First-principles data

Formula & Symmetry & System & Functional & Remark & Result & lab value \\
\hline
tetragonal MgZn$_{2}$Sn$_{3}$O$_{6}$ & P4mm, No. 99 & - & rev-vdW-DF2 & - & electronic density of states near the Fermi level (within about 0.4 eV) 0.091 states/eV per atom & - \\
tetragonal CaPdCoP$_{2}$ & I$\bar{4}$m2, No. 119 & - & r2SCAN & - & electronic density of states near the Fermi level (within about 0.4 eV) 0.377 states/eV per atom; largest local magnetic moment (spin contribution) 1.487 μ_B & - \\
tetragonal BaPdO$_{2}$ & P4/mmm, No. 123 & - & PBE & doubtful & electronic density of states near the Fermi level (within about 0.4 eV) 0.521 states/eV per atom & - \\
trigonal Au$_{2}$CuGe$_{3}$ & P$\bar{3}$m1, No. 164 & at the lattice parameters of Au$_{2}$CuSn$_{3}$ & PBEsol & - & electronic density of states near the Fermi level (within about 0.4 eV) 0.442 states/eV per atom & - \\
orthorhombic TaMoSn$_{2}$S$_{8}$ & Pmm2, No. 25 & +0.5% (010) biaxial strain & rev-vdW-DF2 & doubtful: it relaxed to a cell whose proportions differ from the given one's by over 8% & electronic density of states near the Fermi level (within about 0.4 eV) 0.453 states/eV per atom; strain-induced change in total energy 0.199 meV per atom; ⟨σ$_{∥}$⟩ (tension positive) 0.431 GPa & - \\
antiperovskite Fe$_{3}$GaC & - & without spin polarization & PBE & doubtful & electronic density of states near the Fermi level (within about 0.4 eV) 1.203 states/eV per atom & - \\
K3NaCrCl6 & R-3m & at 2 GPa & LAK & - & electronic density of states near the Fermi level (within about 0.4 eV) 0.233 states/eV per atom; spin polarization near the Fermi level 100 %; largest local magnetic moment (spin contribution) 3.754 μ_B & - \\
CsCl-type MnZn & - & - & r2SCAN & - & electronic density of states near the Fermi level (within about 0.4 eV) 0.394 states/eV per atom; largest local magnetic moment (spin contribution) 3.828 μ_B & Mn0.50Zn0.50 (alloy, β1, CsCl type, Pm-3m): ordered moment = 3.4 μB (for Mn, canted, total Mn moment, neutron diffraction) \\
Nb3MoS8 & Cm & - & PBE & - & electronic density of states near the Fermi level (within about 0.4 eV) 0.514 states/eV per atom & - \\
cubic MnS$_{2}$ (manganese disulphide) & Fd$\bar{3}$m, No. 227 & without spin polarization & PBEsol & - & electronic density of states near the Fermi level (within about 0.4 eV) 1.383 states/eV per atom; total energy relative to the ferromagnetically initialized calculation 613.0 meV per Mn atom & - \\
trigonal Ga$_{3}$B$_{3}$N$_{4}$Sb$_{2}$ & P3m1, No. 156 & - & optB88-vdW & - & electronic density of states near the Fermi level (within about 0.4 eV) 0.183 states/eV per atom & - \\
MgCu2O3 & P4mm & at 12 GPa & r2SCAN+rVV10 & doubtful & electronic density of states near the Fermi level (within about 0.4 eV) 0.480 states/eV per atom & - \\